Simulation summary

| Formula | Space group | Case | Theory | Remark | Result |
|---|---|---|---|---|---|
| monoclinic VSn<sub>2</sub>SSe<sub>5</sub> | #8 | 2D form, 2-layer | PBE+D3(BJ) | doubtful | electron work function 5.66 eV |
| cadmium thiogallate (CdGa<sub>2</sub>S<sub>4</sub>) | - | substitutional Zn on the Ga site (site 2 of 2), substituted fraction x = 1/10 | PBE | doubtful | total spin magnetic moment of the cell 0.107 Bohr magnetons; maximum local spin moment 0.009 Bohr magnetons |
| rhombohedral CSi<sub>3</sub> | #160 | substitutional P on the Si site (next to 1 C), substituted fraction x = 1/21 | SevenNet-l3i5 (machine-learned potential) | - | ΔE<sub>sub</sub> -0.30 eV |
| ZnSiCS | R3m | (11-20) surface, 8.2 Å film | PBE+D3(BJ) | - | ionization energy 4.73 eV |
| tetragonal CoCu<sub>2</sub> intermetallic | #139 | - | PET-OMat-S (machine-learned potential) | without LO-TO splitting | highest-frequency Γ mode without LO–TO splitting 241 cm⁻¹ |
| orthorhombic ScCdInO<sub>4</sub> (scandium cadmium indium oxide) | #74 | neutral antisite In on the Sc sublattice, 28-atom host supercell | PBE | - | mean radial shift ⟨Δr⟩ of the defect's first neighbours (negative if inward) 0.058 Å; largest displacement of a host atom 0.064 Å |
| trigonal WMoN<sub>2</sub> (tungsten molybdenum nitride) | #164 | (10-10) surface, d<sub>slab</sub> = 9.8 Å | LDA | - | electron work function 4.58 eV |
| WSTe | P-6m2 | neutral W-on-Te antisite (site 2 of 2), 36-atom cell, from the pure elements | rVV10 | - | E<sub>f</sub> 3.51 eV |
| tetragonal Ta<sub>2</sub>NbC<sub>3</sub> (tantalum niobium carbide) | #139 | (001) surface, d<sub>slab</sub> = 6.7 Å | PBEsol | - | electron work function 3.67 eV |
| trigonal CaAl<sub>2</sub>Si<sub>2</sub> (calcium aluminum silicide) | #164 | (11-20) surface, d<sub>slab</sub> = 4.1 Å | LDA | doubtful: it includes the strain energy of another functional's geometry | surface energy per unit area 1.10 J/m² |
| Sn<sub>2</sub>Ge<sub>2</sub>S<sub>4</sub>Te<sub>3</sub>Se | - | 2D form | PBE+D3(BJ) | doubtful | electron work function 5.10 eV |
| tetragonal ThRhSi<sub>3</sub> (thorium rhodium silicide) | #107 | neutral antisite Si on the Rh sublattice, 25 atoms per supercell, pure elements as reference | PBEsol | - | E<sub>f</sub> 3.75 eV |